{"compound": "FeMg₃O₄", "space_group": "#12", "method": "Slack's formula on r2SCAN+U's elastic constants", "Slack-model lattice thermal conductivity κ_L at 300 K [W/mK]": 37.56}
{"compound": "CdMg₂Te₃", "space_group": "#9", "system": "temperature: 300, mass of: Cd, mass: 24.3", "method": "Boltzmann equation in the hybrid HSE06, with Cd's mass set to 24.3", "average κ_L at 300 K (HSE06 BTE, one element's mass modified) [W/mK]": 12.16, "κ_L along the highest-κ_L direction with one element's mass modified (BTE, HSE06, 300 K) [W/mK]": 12.75, "lattice thermal conductivity along the least conductive direction at 300 K (BTE, HSE06, atomic mass of one element changed) [W/mK]": 11.85, "ratio of maximum to minimum directional lattice thermal conductivity at 300 K from the Boltzmann transport equation with HSE06 and a modified atomic mass for one element": 1.08, "average isotopically pure lattice thermal conductivity at 300 K (BTE, HSE06, atomic mass of one element changed) [W/mK]": 12.50, "phonon ⟨Γ/ω⟩ at 300 K (HSE06, BTE, modified mass for one element) [%]": 1.18}
{"compound": "ordered AgGa₀.₅Al₀.₅Se₂", "space_group": "#82", "method": "strained cells' stresses (r2SCAN)", "P-wave modulus (AMSET input) [GPa]": 81}
{"compound": "zircon-type VDyO₄", "method": "r2SCAN+rVV10", "shear modulus [GPa]": 55, "tensile modulus [GPa]": 147}
{"compound": "CaV3O8", "space_group": "C2/m", "method": "r2SCAN+U", "formation energy from the elements [eV/atom]": -2.62}
{"compound": "SnHfO₄", "space_group": "#65", "method": "DFT-HSE06", "calculated smallest valence-to-conduction band separation at the same k-point [eV]": 4.15, "D_calc [g cm⁻³]": 8.11}
{"compound": "Cu2BeSiTe4", "space_group": "I-42m", "system": "(102) surface", "method": "DFT-r2SCAN", "VBM depth below vacuum [eV]": 5.04}
{"compound": "Cu2Mg(PO4)2", "space_group": "P-1", "method": "r2SCAN+U", "bulk modulus [GPa]": 102}
{"compound": "W₇Ta (100) surface", "space_group": "#123", "method": "DFT-r2SCAN", "surface energy σ [J/m^2]": 3.47}
{"compound": "L11 CuNi", "method": "DFT-PBEsol", "total magnetic moment per atom [μB/atom]": 0.00}
{"compound": "V5Se4", "space_group": "C2/m", "method": "DFT-r2SCAN", "D_calc [g cm⁻³]": 5.73, "formation energy with respect to competing phases [meV atom⁻¹]": 63, "E_coh [eV/atom]": 4.60, "DOS at the Fermi level [per eV per atom]": 0.02}
{"compound": "WLiNa₃O₅", "space_group": "#2", "method": "DFT-r2SCAN", "D_calc [g cm⁻³]": 4.98, "formation energy with respect to competing phases [meV atom⁻¹]": -2, "E_coh [eV/atom]": 4.93}